| formula | symmetry | theory | formation enthalpy [eV/atom] |
|---|---|---|---|
| CsRb2Bi2ScO6 | P-3m1, trigonal | r2SCAN | -1.91 |